First-principles data

Within r2SCAN on HSE06 geometries, Hf on Al's site next to Mg on Al's site in θ-Al2O3 (C2/m) (charge +1, spin 1/2, on the Al site with 6 O at a mean 1.93 Å and the Al site with 6 O at a mean 1.93 Å, about C1 symmetry, nucleus: O with 2 Al at 1.83 to 1.96 Å and 1 Mg at 2.08 Å, with the most spin) (remark: HSE06, which gave the structure, may spread the hole too far) is found to have a C<sub>Q</sub>(¹⁷O) of -9.14 MHz and an integrated spin magnetization in the atom's Voronoi volume of 0.575 electrons.
The band of the Hf-O stretch of OH bonded to Hf and two La (mixed with the skeletal bend at La bonded to eight O; one mode per cell) at the reacting site before the step O-HfCl3* + H2O → O-HfCl2(OH)* + HCl (earlier: HfCl4 binds at O-H and loses Cl as HCl) on hydroxylated hexagonal La2O3(0001), with 10.0 OH per nm² (1.2 nm² cell) was studied in r2SCAN+rVV10 (remark: not checked against measurements; one of several forms of this termination), where its IR intensity per cell with the field normal to the surface equals 2.0 km/mol.
Within RPBE, Ta in place of Si at the Σ = 5 (310) symmetric tilt grain boundary (tilt axis [001]) in fluorite NiSi<sub>2</sub> (solute coverage of one atom per 0.92 nm²) (remark: not checked against measurements; may depend strongly on the coverage; the fracture surfaces are metastable; the cut leaves faces that lie above the crystal's plain ones) is found to have a solute-induced change in the work of separation per solute atom in the Rice-Wang model, lowest-energy site on either fracture surface (negative = embrittling) of 0.96 eV.
Within LAK ΔSCF on r2SCAN geometries, a Ti atom (bonded to 1 O at 2.03 Å, 1 H at 2.06 Å, 1 C at 2.13 Å and 3 Al at 2.71 to 3.05 Å; bonded to the added H; in the electrode's outer plane) at interstitial H (1.8 Å into the monoclinic HfO2(001) from the electrode's outer plane) in a stack of Ti<sub>3</sub>AlC(001)/m-HfO<sub>2</sub>(001)/Ti<sub>3</sub>AlC(001) MIM structure (remark: atoms' shifts narrowly missed their lab check; one small model of the interface; the stack's own moments are left out) is found to have a Fermi-level-referenced Ti 2p3/2 binding energy (calibrated with one measured line) of 454.52 eV and a Ti 2p core-level shift relative to the mean binding energy inside the defect-free electrode of 0.41 eV.
An O atom (bonded to 3 In and 1 Ga; 3.02 Å from the defect) at an O vacancy holding one H (charge -1; as H on metal; the missing O was bonded to 2 In and 1 Ga; nearest metals Ga at 1.6 Å, In at 1.9 Å, In at 2.4 Å, In at 3.1 Å and Ga at 3.1 Å) in amorphous In-Ga-O with In:Ga = 2:1 was studied in LAK on r2SCAN geometries (remark: such values missed their lab check; a learned potential made the glass; metals trap two of the electrons, and in HSE06 such forms are almost never as stable as charge +1), where its electric quadrupole coupling constant C_Q of the O-17 nucleus equals -2.85 MHz.
Within GGA-PBEsol, a single Ni adatom on Ag(111) under 3% of biaxial tension (remark: the same calculation in r2SCAN+rVV10 missed its lab check on metal adatoms) is found to have a ΔE<sub>ads</sub> from the free atom (negative = exothermic) of -3.073 eV.
Within rev-vdW-DF2, an ordered monolayer of the phosphonic acid C11H23O3P (R-PO(OH)2 → RPO3H* + H*, R = undec-10-enyl, H* on a surface anion) on unmodified HfO<sub>2</sub>(001) in the monoclinic phase (remark: not checked against measurements; the surface may rebuild to a lower form; a small difference, which magnifies errors; at one density or more, includes a rearrangement of the surface; at one density or more, protons moved, so the layer isn't quite the equation's product) is found to have a differential reaction energy per molecule from 2.53 to 3.79 molecules/nm² (negative = favorable) of -3.7 eV.
Within HSE06 ΔSCF on r2SCAN+rVV10 geometries, a surface Zr atom (bonded to 6 O, and to O of the adsorbate; 1.3 Å below the adsorbate-free surface's top heavy atom) beside intact adsorbed MeSO3H on hydroxylated monoclinic ZrO2(-111), with 4.5 bridging OH per nm² (coverage 0.75 per nm²) (remark: its lab check passed, but had no case like this; at best metastable, as a reacted form is lower; a bond of the surface opens; less sure for a transition metal in a compound) is found to have a binding energy offset of the zirconium 3d5/2 photoemission peak from the substrate's own peak of 0.42 eV.
Within HSE06//r2SCAN+rVV10, the reaction H(g) → H(surface) on initially bare β-Si3N4(10-10), after adsorbing 13.6 H per nm² (1.32 nm² cell) (remark: not checked against measurements; a rebuilt layer, which a real surface needn't reach) is found to have an integral reaction energy at this coverage, averaged from zero coverage of -3.23 eV.
(001)-oriented polar orthorhombic Hf<sub>0.5</sub>Zr<sub>0.5</sub>O<sub>2</sub> (space group Pca2_1) between short-circuited (110)-oriented molybdenum electrodes (8 cation planes thick, ordered alloy, bcc Mo strained to fit the film, abrupt single-domain model, polarization counted from cubic fluorite, with Nb in place of the metal of the electrode's first plane at its top interface, polarized toward the top interface, at the interface that the polarization points toward) was studied in r2SCAN+rVV10 (remark: not checked against measurements; the film reconstructed here), where its areal density of contacts between hafnium in the film and niobium in the electrode equals 13.9 per nm², its min. contact length (film Hf to electrode Nb) equals 2.92 Å and its average Hf(film)–Nb(electrode) bond length equals 3.31 Å.
Within r2SCAN+rVV10, polar orthorhombic (Pca21) Hf<sub>0.75</sub>Zr<sub>0.25</sub>O<sub>2</sub> with Gd on 12.5% of the cation sites and compensating vacancies on 3.12% of the O sites (stress-free, single Hf<sub>21</sub>Zr<sub>7</sub>Gd<sub>4</sub>O<sub>62</sub> special quasirandom structure, lowest-barrier path found without constraints for polarization reversal in 32 formula units) (remark: 4f levels left out) is found to have a cell volume per cation at the saddle point of 34.20 Å³ and a theoretical energy band gap (at the transition state) of 4.36 eV.
Within r2SCAN+rVV10, a Ga dangling bond (backed by three N) near the interface of HfO2 on GaN(0001) (0.7 Å into the GaN from interface 1, the Ga face, (0001), of GaN against HfO2, total charge 0, reaction: Ga• + NH3 → Ga-NH2 + H) (remark: one path at one site in one model; the released atom ends up bonded, not free; not checked against measurements) is found to have an E<sub>TS</sub> relative to neutral DB + NH<sub>3</sub>(g) of 0.77 eV.